I6TaV (P4_2/m); r²SCAN+U+rVV10; formation enthalpy -0.56 eV per atom
FeRuO4 (P21212); r2SCAN; formation enthalpy -1.33 eV per atom
Heusler Ni2ZrGa (Fm-3m); anisotropic Eliashberg theory in r²SCAN; r2SCAN superconducting critical temperature from the anisotropic Eliashberg equations 9.4 K; vs experiment: superconducting temperature = 2.85 K (Heusler)
As3Co2Cu3Ni (C2/m); r²SCAN+rVV10; cell volume per atom 12.6 Å3/atom
GdN4NbSi (Pna2_1); r2SCAN (remark: the magnetic order is undecided); magnetic moment 0.00 μB/atom
CaLiSb (Pnma); r²SCAN+rVV10; K0 40 GPa
Cu2Ga2O5 (P4/mmm); r2SCAN; maximum atomic magnetic moment μ_max 0.53 μB; saturation magnetic polarisation Js 0.00 T; energy by which FM order is favored over the best competing order -83 meV per magnetic atom
AgInI2 (I4/mcm); r2SCAN; magnetic moment 0.00 μB/atom
TiGeO2 (Cmmm); r²SCAN+U; crystallographic density Dx 4.59 g cm⁻³; energy above the convex hull of competing phases 197 meV per atom; N(EF) 0.21 per eV per atom
CuAlSn2O6 (Pc); r²SCAN+rVV10; formation enthalpy -2.01 eV per atom
CuErFeO5Sr (P4mm); r²SCAN+U; cell volume per atom 12.3 Å3/atom
discandium carbide (Sc2C) (P-3m1); r2SCAN; crystallographic density Dx 3.13 g cm⁻³; energy above the convex hull of competing phases 26 meV per atom; energy of cohesion 5.78 eV per atom; N(EF) 0.44 per eV per atom
dolomite-type C2MgO6Sr; HSE06; calculated VBM–CBM gap 7.06 eV
Fe4P2Zr (P4_2/mnm); r2SCAN; G-modulus 48 GPa; Young's modulus E 130 GPa
IrO5Sc2 (C2/c); r2SCAN; formation enthalpy -2.66 eV per atom
BiRhRuO6 (P2/c); r²SCAN+rVV10; crystallographic density Dx 8.15 g cm⁻³; energy above the convex hull of competing phases 39 meV per atom; energy of cohesion 4.71 eV per atom; N(EF) 0.26 per eV per atom